{"formula": "Mn6O", "sg": "P-31m", "xc": "TM", "density of states within about 0.2 eV of the Fermi energy [states/eV per atom]": 1.114}
{"formula": "PbTi₅", "sg": "Cmmm", "case": "ε_biax = +1% in the (001) plane", "xc": "DFT (r2SCAN)", "density of states within about 0.2 eV of the Fermi energy [states/eV per atom]": 1.095, "E(ε) − E(0) [meV atom⁻¹]": 0.844, "average in-plane normal stress (+ tensile, − compressive) [GPa]": 1.152}
{"formula": "ScNi2Pt2Au", "sg": "Imm2", "case": "+1.6% biaxial strain in the (001) plane", "xc": "OFR2", "density of states within about 0.2 eV of the Fermi energy [states/eV per atom]": 0.820}
{"formula": "Ba₂IrNiZn₆", "sg": "R3̄m", "case": "+1% uniaxial deformation along [11̄00]", "xc": "DFT (r2SCAN)", "density of states within about 0.2 eV of the Fermi energy [states/eV per atom]": 0.279, "E(ε) − E(0) [meV atom⁻¹]": 0.272, "uniaxial tensile stress (negative in compression) [GPa]": 0.449}
{"formula": "Cs₂F₅ORbTa", "sg": "I4mm", "xc": "rVV10", "remark": "doubtful: a missing or small moment may come from starting with too little spin, or none", "density of states within about 0.2 eV of the Fermi energy [states/eV per atom]": 0.571}
{"formula": "CuNpOSb", "sg": "P4/nmm", "xc": "DFT-PBEsol", "density of states within about 0.2 eV of the Fermi energy [states/eV per atom]": 1.530, "DOS spin polarization near E_F [%]": 87.13, "max. atomic spin moment m_s [μB]": 2.912}
{"formula": "Mo₄Ti₃", "sg": "I4/mmm", "case": "ε_biax = -0.8% in the (001) plane", "xc": "DFT-PBEsol", "density of states within about 0.2 eV of the Fermi energy [states/eV per atom]": 1.053, "E(ε) − E(0) [meV atom⁻¹]": 2.174, "average in-plane normal stress (+ tensile, − compressive) [GPa]": -2.869}
{"formula": "Ag₂Pd₃Sn", "sg": "C2/m", "xc": "optB88-vdW", "density of states within about 0.2 eV of the Fermi energy [states/eV per atom]": 0.347}
{"formula": "InAl2C", "sg": "R-3m", "xc": "DFT (LDA)", "density of states within about 0.2 eV of the Fermi energy [states/eV per atom]": 0.136}
{"formula": "GaS (gallium monosulfide)", "sg": "Fm3̄m", "case": "keeping the GaSe lattice", "xc": "hybrid DFT (HSE06)", "density of states within about 0.2 eV of the Fermi energy [states/eV per atom]": 0.435, "average electron speed at the Fermi level [10⁵ m/s]": 8.269, "elastic stiffness coefficient c11 [GPa]": -13.37, "elastic stiffness coefficient c12 [GPa]": 63.23, "elastic stiffness coefficient c44 [GPa]": 28.84}
{"formula": "As₄AuHf₂", "sg": "P4̄m2", "xc": "WC", "density of states within about 0.2 eV of the Fermi energy [states/eV per atom]": 0.211}
{"formula": "C15 TaV₂", "sg": "Fd3̄m", "xc": "HLE17", "density of states within about 0.2 eV of the Fermi energy [states/eV per atom]": 1.420}
{"formula": "MnIrZn4", "sg": "Immm", "xc": "hybrid DFT (HSE06)", "remark": "not the ground state", "density of states within about 0.2 eV of the Fermi energy [states/eV per atom]": 0.169, "DOS spin polarization near E_F [%]": 27.00, "max. atomic spin moment m_s [μB]": 4.295}
{"formula": "Cd₄O₅Sn", "sg": "I4/mmm", "xc": "DFT-PBEsol", "density of states within about 0.2 eV of the Fermi energy [states/eV per atom]": 0.085}
{"formula": "HfInPd₂", "sg": "P4/mmm", "xc": "optB88-vdW", "density of states within about 0.2 eV of the Fermi energy [states/eV per atom]": 0.504, "average electron speed at the Fermi level [10⁵ m/s]": 4.296}
{"formula": "CoIrLa", "sg": "Imma", "xc": "DFT-PBEsol", "density of states within about 0.2 eV of the Fermi energy [states/eV per atom]": 1.076}
{"formula": "ScTlTe3", "sg": "Cmc21", "xc": "rev-vdW-DF2", "density of states within about 0.2 eV of the Fermi energy [states/eV per atom]": 0.232}
{"formula": "CHf₂S MAX phase", "xc": "WC", "density of states within about 0.2 eV of the Fermi energy [states/eV per atom]": 0.174}
{"formula": "rock-salt tantalum monocarbide", "case": "ε_biax = -1.2% in the (111) plane", "xc": "AM05", "density of states within about 0.2 eV of the Fermi energy [states/eV per atom]": 0.304, "average electron speed at the Fermi level [10⁵ m/s]": 9.754}
{"formula": "TiMnTe4", "sg": "P-3m1", "case": "+1.5% biaxial strain in the (0001) plane", "xc": "r2SCAN+rVV10", "density of states within about 0.2 eV of the Fermi energy [states/eV per atom]": 0.504, "DOS spin polarization near E_F [%]": 57.32, "max. atomic spin moment m_s [μB]": 3.601, "E(ε) − E(0) [meV atom⁻¹]": 2.967, "average in-plane normal stress (+ tensile, − compressive) [GPa]": 1.133}
{"formula": "ordered Sn₀.₆Ge₀.₄", "sg": "Cm", "xc": "DFT (LDA)", "density of states within about 0.2 eV of the Fermi energy [states/eV per atom]": 0.427}
{"formula": "ordered Mg₀.₅Zn₀.₅Pt₃", "sg": "Fm3̄m", "case": "ε_biax = -1.6% in the (111) plane", "xc": "r2SCAN+SOC", "density of states within about 0.2 eV of the Fermi energy [states/eV per atom]": 0.842, "E(ε) − E(0) [meV atom⁻¹]": 9.943, "average in-plane normal stress (+ tensile, − compressive) [GPa]": -7.007}
{"formula": "Sc₂Sn₃", "sg": "Immm", "xc": "optPBE-vdW", "density of states within about 0.2 eV of the Fermi energy [states/eV per atom]": 0.602}
{"formula": "O₆Sr₂TaZr", "sg": "I4/m", "xc": "TM", "density of states within about 0.2 eV of the Fermi energy [states/eV per atom]": 0.217}